{"compound": "orthorhombic Al9Nb2W", "space_group": "Fmmm", "method": "DFT-PBEsol", "lowest optical-branch frequency at the BZ center (negative for an imaginary mode) [cm-1]": 76.55, "λ_e-ph": 0.512, "mean free path of electrons at 300 K [nm]": 4.384}
{"compound": "orthorhombic CuBa2O3", "space_group": "Immm", "method": "r2SCAN-L", "near-Fermi-level density of states (DOS, window half-width ≈ 0.4 eV) [states/eV per atom]": 0.132}
{"compound": "triclinic Lu4Se5S", "space_group": "P-1", "system": "keeping the Y4Se5S lattice", "method": "hybrid DFT (HSE06)", "computed E_g (direct) [eV]": 2.479}
{"compound": "CsPbInCl6", "space_group": "P312", "method": "DFT (r2SCAN)", "ΔE_f [eV atom⁻¹]": -1.6}
{"compound": "orthorhombic BAlAs2", "space_group": "Pmm2", "system": "(001) biaxial strain, ε = -1.5%", "method": "DFT-PBEsol", "remark": "without LO-TO splitting", "ω_max(Γ) [cm-1]": 633}
{"compound": "orthorhombic TlLi3I4", "space_group": "Cmmm", "method": "DFT (r2SCAN)", "ΔE_f [eV atom⁻¹]": -1.3}
{"compound": "HgAl2Te4", "space_group": "P-42m", "method": "evGW0@PBEsol", "computed bandgap [eV]": 1.5}
{"compound": "cubic BiZnSrNa", "space_group": "F-43m", "method": "SevenNet-0 (machine-learned potential)", "bulk modulus B [GPa]": 25}
{"compound": "tetragonal CuAgTiHf", "space_group": "P4mm", "method": "PET-OMat-S (machine-learned potential)", "V/N [Å3/atom]": 17}
{"compound": "orthorhombic GaV6Ti", "space_group": "Amm2", "method": "PET-OMat-S (machine-learned potential)", "lowest optical-branch frequency at the BZ center (negative for an imaginary mode) [cm-1]": 106.1}
{"compound": "tetragonal SnAg4Sb", "space_group": "P4/mmm", "system": "(110) biaxial strain, ε = +1%", "method": "DFT-PBEsol", "lowest optical-branch frequency at the BZ center (negative for an imaginary mode) [cm-1]": 42.85}
{"compound": "Hf3Pt2SSe9", "space_group": "P3m1", "system": "-1% uniaxial strain along [1-100]", "method": "rVV10", "remark": "without LO-TO splitting", "ω_max(Γ) [cm-1]": 287}
{"compound": "orthorhombic BiMg2SrSb", "space_group": "Cmcm", "method": "hybrid DFT (HSE06)", "D_calc [g/cc]": 5.145, "mean nearest-neighbour distance [angstrom]": 3.046, "a [angstrom]": 6.392, "length of lattice vector b [angstrom]": 14.76, "lattice parameter c [angstrom]": 6.390, "mean interatomic distance between bismuth and its 4 nearest neighbouring atoms [angstrom]": 2.949}
{"compound": "monoclinic AsSeCl", "space_group": "C2/m", "system": "under an applied pressure of 3 GPa", "method": "r2SCAN+D3(BJ)", "remark": "without LO-TO splitting", "ω_max(Γ) [cm-1]": 290}
{"compound": "Ruddlesden-Popper Ba2ZrO4", "space_group": "I4/mmm", "system": "at 6 GPa", "method": "HSE06+BSE", "refractive index at 589 nm including excitonic effects": 2.175}
{"compound": "tetragonal In5As4Sb", "space_group": "I-4m2", "system": "uniaxial strain ∥ [001]: +1.6%", "method": "PET-OMAD-S+D3(BJ) (machine-learned potential)", "remark": "without LO-TO splitting", "ω_max(Γ) [cm-1]": 225}
{"compound": "HfNb3N4", "space_group": "Pmmm", "method": "PET-OMAD-S (machine-learned potential)", "lowest optical-branch frequency at the BZ center (negative for an imaginary mode) [cm-1]": -257.2}
{"compound": "tetragonal AlGa2BSb4", "space_group": "P-42m", "method": "DFT (LDA)", "remark": "without LO-TO splitting", "ω_max(Γ) [cm-1]": 487}
{"compound": "tetragonal Al2CuTi", "space_group": "P4/mmm", "system": "keeping the ScCuAl2 lattice", "method": "DFT (r2SCAN)", "near-Fermi-level density of states (DOS, window half-width ≈ 0.2 eV) [states/eV per atom]": 0.512, "average v_F [10⁵ m/s]": 4.418}
{"compound": "rhombohedral In7P6Sb", "space_group": "R3m", "system": "strained +1.5% in shear between [1-100] and [11-20]", "method": "DFT-PBEsol", "energy relative to the unstrained structure [meV atom⁻¹]": 0.443, "τ_shear [GPa]": 0.422}
{"compound": "monoclinic NbTaY2O8", "space_group": "P2", "method": "DFT (LDA)", "remark": "doubtful: it includes the strain energy of another functional's geometry", "ΔE_f [eV atom⁻¹]": -3.6}
{"compound": "PdCuS2", "space_group": "Pmna", "system": "on the lattice of PtCuS2", "method": "DFT-PBEsol", "near-Fermi-level density of states (DOS, window half-width ≈ 0.2 eV) [states/eV per atom]": 0.278}
{"compound": "orthorhombic Al6Ru3Ti2Hf", "space_group": "Imm2", "method": "PET-MAD-S 1.6 (machine-learned potential)", "ΔE_f [eV atom⁻¹]": -0.6}
{"compound": "orthorhombic CdLi2SiSe2Te2", "space_group": "Fmm2", "method": "PET-MAD-S 1.6+D3(BJ) (machine-learned potential)", "ΔE_f [eV atom⁻¹]": -0.8}
{"compound": "tetragonal Ir3Sc2Ca", "space_group": "P4/mmm", "method": "PET-OMat-S (machine-learned potential)", "ΔE_f [eV atom⁻¹]": -0.7}
{"compound": "Cr3VCN", "space_group": "Imm2", "method": "MACE-MPA-0 (machine-learned potential)", "ΔE_f [eV atom⁻¹]": -0.3}
{"compound": "triclinic SnAl2Si3O11", "space_group": "P1", "method": "HSE06+D3(BJ)", "ΔE_f [eV atom⁻¹]": -2.7}
{"compound": "orthorhombic AlIn2BAs4", "space_group": "Amm2", "system": "(001) biaxial strain, ε = +0.75%", "method": "r2SCAN0", "V/N [Å3/atom]": 23}
{"compound": "triclinic RuFrCl4F2", "space_group": "P-1", "method": "DFT (r2SCAN)", "remark": "not the ground state; doubtful: the cell and its end members may not have kept one structure", "ΔE_mix vs. R-3 FrRuF6 and R-3 FrRuCl6 [meV atom⁻¹]": 15.96}
{"compound": "monoclinic BiSbSTe2", "space_group": "Cm", "system": "+2% strain along the [010] axis, no transverse cell relaxation", "method": "PET-OMAD-S+D3(BJ) (machine-learned potential)", "energy relative to the unstrained structure [meV atom⁻¹]": 2.713, "stress along the uniaxial loading direction (positive for tension) [GPa]": 1.530}
{"compound": "rhombohedral Al5N2PAs2", "space_group": "R3m", "method": "DFT (LDA)", "remark": "doubtful: it includes the strain energy of another functional's geometry", "ΔE_f [eV atom⁻¹]": -0.6}
{"compound": "monoclinic Pt2BrCl5I2", "space_group": "Cm", "method": "rVV10", "ΔE_f [eV atom⁻¹]": -0.6}